Computed values

Task: estimate the r²SCAN result for O5PTiTl (Pna2_1).
Answer: bulk modulus divided by modulus of rigidity 1.69, longitudinal elastic wave velocity (vl) 5.44 km/s, S-wave velocity VS 3.13 km/s, vm 3.47 km/s, θD 430 K and minimum phonon thermal conductivity 1.1 W/(m·K)

Q: What does r2SCAN+rVV10 shifted to the HSE06 gap give for Rb3S8Tb3Te (R-3m)?
A: The n(0) is 2.42, the electronic part of the relative permittivity (εel) is 5.85, the optical constant n at 589 nm is 2.70, the Δn(λ → ∞) is 0.247, the optical anisotropy Δn (589 nm) is 0.428 and the direct optical absorption onset E_onset at 1 μm⁻¹ is 2.64 eV.

Q: What does r2SCAN+U give for O4PV (Pnma)?
A: The bulk modulus B0 is 120 GPa.

Q: What does r²SCAN give for Au6LaY5 (Cmmm)?
A: The 5d-projected electron count per La site in the occupied bands is 2.4, the barycentre of the filled part of the La 5d band referenced to the Fermi energy is -2.47 eV, the 4f-projected electron count per La site in the occupied bands is 0.2, the barycentre of the filled part of the La 4f band referenced to the Fermi energy is -2.19 eV, the 4d-projected electron count per Y site in the occupied bands is 2.1 and the barycentre of the filled part of the Y 4d band referenced to the Fermi energy is -2.60 eV.